Si(100)-(2×1) surface made up of H–Si–Si–OH dimers with all OH groups on one side of the row, band of the rock of CH3 bonded to Si (the highest in wavenumber of 3 such; 3 modes per cell) at the reacting site after the step O-H* + SiMe3(NMe2) → O-SiMe3* + HNMe2, supercell cross-section 1.2 nm² by r2SCAN+rVV10 (remark: the product may have lower forms) → min. harmonic freq. in the band 855 1/cm, harmonic wavenumber of the highest mode in the band 860 1/cm
α-cristobalite SiO2(101) with 4.9 NH2 per nm², band of the wag of CH2 bonded to C and N (mixed with the umbrella of CH3 bonded to C; 3 modes per cell) at the reacting site after the step N-H* + Hf(NEtMe)4 → N-Hf(NEtMe)3* + HNEtMe, 1.6 nm² cell by r2SCAN+rVV10 (remark: such values missed their lab check in r2SCAN+rVV10; one of several forms of this termination; the product may have lower forms) → min. harmonic freq. in the band 1363 1/cm, harmonic wavenumber of the highest mode in the band 1376 1/cm
β-Si$_3$N$_4$(0001) with 6.0 NH$_2$/nm² and 6.0 NH/nm², band of the scissor of NH2 bonded to Si (2 modes per cell) at the reacting site before the step N-H* + SiH3(NiPr2) → N-SiH3* + HNiPr2, supercell cross-section 1.5 nm² by r2SCAN+rVV10 (remark: such values missed their lab check in r2SCAN+rVV10) → min. harmonic freq. in the band 1523 1/cm, harmonic wavenumber of the highest mode in the band 1531 1/cm, harmonic vibrational wavenumber for light polarised along the surface normal 1531 1/cm, infrared absorption wavenumber (harmonic approx., in-plane field) 1525 1/cm